crystal & space group & case & functional & remark & substitution energy [eV] \\
\hline
WMoS₃Te & P3m1 & As_S (site 2 of 3), 1 of 12 replaced & DFT (LDA) & doubtful: it includes the strain energy of another functional's geometry & 1.58 \\
ZrFePdSi₂ (zirconium iron palladium silicide) & I4̄m2 & W_Zr, 1 of 5 replaced & PET-OMAD-S (machine-learned potential) & - & 3.50 \\
Ta₂TiC₃ (tantalum titanium carbide) & P3̄m1 & Ge_C (next to 6 Ta), 1 of 12 replaced & DFT-PBEsol & - & 4.27 \\
In2Ga2As3Sb & R3m & Fe substituting for Ga (site 2 of 2), 1 in 8 & DFT-PBE & doubtful: it includes the strain energy of another functional's geometry & 1.88 \\